Calculated properties

Calculations on a top Ga atom (originally bonded to 3 N and 2 Cl) carrying 1 H (the surface has 1 Cl fewer) on GaN(0001), with three Cl for every four top Ga atoms (1.05 nm² cell) with r²SCAN+rVV10 (remark: the polar slab has an unscreened field) yield a Bader partial charge on the gallium atom of 1.47 e, a Δz of the Ga atom (positive outward) of 0.07 angstrom, a bond length from the Ga atom to its nearest bonded surface atom of 1.97 angstrom and a remaining back-bond count of the Ga atom to the surface of 3.